According to r2SCAN, an O atom (bonded to 3 Ga; 3.28 Å from the defect) at an O vacancy (charge +2; the missing O was bonded to 2 Ga and 1 Zn; nearest metals Zn at 2.2 Å, Ga at 2.9 Å, Ga at 3.4 Å, Ga at 3.4 Å and Zn at 3.4 Å) in Ga-Zn-O in the amorphous phase (Ga:Zn at. ratio 2:1) (remark: not checked against measurements; a learned potential made the glass; includes a lasting rearrangement of the glass; without the cell's charged background, about 0.2 eV higher per unit of positive charge; with the core hole its sign may differ) has an O 1s binding energy shift in the initial-state approximation, relative to the O mean in the pristine film of 0.79 eV and an O 1s BE shift (initial state only, same atom, defective minus pristine) of -0.03 eV.

According to r2SCAN, an O atom (bonded to 2 In and 1 Ga; 2.10 Å from the defect) at interstitial H (charge -1; as a hydroxyl; nearest metals Ga at 2.5 Å, Ga at 2.5 Å, Ga at 2.8 Å, In at 2.8 Å and In at 3.0 Å) in amorphous multicomponent oxide with In, Ga and Zn cations in a mole ratio of 1:2:1 (remark: not checked against measurements; a learned potential made the glass; it may ionize in a larger cell; metals trap two of the electrons, and in HSE06 such forms are almost never as stable as charge +1; includes a lasting rearrangement of the glass; without the cell's charged background, about 0.2 eV higher per unit of positive charge; with the core hole its sign may differ) has an O 1s binding energy shift in the initial-state approximation, relative to the O mean in the pristine film of 0.26 eV and an O 1s BE shift (initial state only, same atom, defective minus pristine) of 0.12 eV.